DFT results

We ran DFT-r2SCAN on a Ga atom (bonded to 4 O; 3.91 Å from the defect) at interstitial H (charge +1; as a hydroxyl; nearest metals Ga at 2.3 Å, Ga at 2.5 Å, Ga at 2.5 Å, Ga at 2.9 Å and Zn at 3.0 Å) in amorphous In-Ga-Zn oxide (In:Ga:Zn = 2:3:1) (remark: not checked against measurements; a learned potential made the glass; includes a lasting rearrangement of the glass; without the cell's charged background, about 0.2 eV higher per unit of positive charge; with the core hole its sign may differ) and found that its initial-state Ga 1s binding-energy shift (relative to its element's mean in the defect-free film) is 0.19 eV and its initial-state Ga 1s binding-energy shift (relative to the same atom without the defect) is 0.10 eV.
We ran DFT-r2SCAN on a Ga atom (neighbours O at 1.83, 1.86, 1.86 and 1.87 Å; nearest metal Ga at 2.91 Å; 2.4 Å from the defect) at interstitial H (charge +1; as a hydroxyl; nearest metals Ga at 2.4 Å, Zn at 2.4 Å, Ga at 2.7 Å, Ga at 2.7 Å and Zn at 2.9 Å) in amorphous ternary oxide containing gallium and zinc in a mole ratio of 1 to 1 (remark: not checked against measurements; a learned potential made the glass; includes a lasting rearrangement of the glass; without the cell's charged background, about 0.2 eV higher per unit of positive charge; with the core hole its sign may differ) and found that its initial-state Ga 1s binding-energy shift (relative to its element's mean in the defect-free film) is 0.45 eV and its initial-state Ga 1s binding-energy shift (relative to the same atom without the defect) is 0.40 eV.